normal Si–Si bond plus one extra F atom near the interface of SiO2 with Si0.75Ge0.25(001) pseudomorphically strained to Si, located in Si0.75Ge0.25, interface 1 at a distance of 1.6 Å
functional: DFT-HSE06
remark: one site in one model; its depth differs with its charge; this method missed its lab check
+1/-1 trap level above the Si0.75Ge0.25 valence band edge: 0.59 eV

uncovered (111) face of copper, surface Cu atom (bonded to 9 Cu, and to In of the adsorbate; level with the adsorbate-free surface's top heavy atom; one of 3 alike) beside the adsorbed product of the step InMe3 → InMe2* + Me*, surface coverage 1.14 nm⁻²
functional: RPBE ΔSCF on r2SCAN+rVV10 geometries
remark: its lab check passed, but had no case like this; the product may have lower forms
BE(Cu 2p3/2) relative to the Fermi edge with single-line experimental calibration: 932.75 eV
Cu 2p3/2 BE shift from the substrate signal: -0.06 eV

reaction Al(CH3CH(CH2)CH3)(hfac)* → Al(CH3CH(CH2)CH3)* + hfac* on Al/Cu-terminated η2-CuAl(001) (axes b < c < a), hfac: hexafluoroacetylacetonate
functional: r2SCAN+rVV10//rev-vdW-DF2
remark: the same calculation in rev-vdW-DF2 missed its lab check; a lower path, on which other bonds change too, may exist; further bonds break past the saddle
barrier height from the adsorbed reactant to the transition state: 2.10 eV

amorphous form of In2O3, O atom (of a hydroxyl; neighbours In at 2.22 Å (which has 5 O), In at 2.30 Å (6 O), In at 2.38 Å (6 O); H at 0.980 Å; 0.98 Å from the defect) at interstitial H (charge +1; as a hydroxyl; nearest metals In at 2.4 Å, In at 2.6 Å, In at 2.7 Å, In at 2.9 Å and In at 3.0 Å), 1 eV smearing, energy calibration from the experimental ZnO peak position
functional: LAK with a full core hole on r2SCAN geometries
remark: such values missed their lab check; a learned potential made the glass
O K-edge onset energy (σ = 0.25 Mb): 533.08 eV
centre of gravity of the oxygen K-edge X-ray absorption spectrum over 528–548 eV: 539.18 eV
oxygen K-edge absorption peak energy (1st of 2 peaks): 535.7 eV
absorption peak position E_peak at the O K edge (peak 2 of 2): 546.4 eV